KCd₂Sb₂ (space group P4/nmm, #129) by r²SCAN+rVV10 => density 5.66 g/cm³, energy above competing phases 15 meV/atom, cohesive energy 2.15 eV/atom, states at Fermi level 0.15 per eV per atom
Mn₅B₃ (space group I4/mcm, #140) by DFT-r2SCAN => density 7.00 g/cm³, energy above competing phases 42 meV/atom, cohesive energy 4.65 eV/atom, states at Fermi level 0.39 per eV per atom